We ran GGA-PBEsol on a neutral Te monovacancy (V_Te) in monoclinic SnGeSeTe [Pm] (32 atoms per supercell) and found that its mean outward relaxation of the nearest neighbours around the defect is -0.195 Å and its maximum displacement of a host atom from its unrelaxed position is 0.637 Å.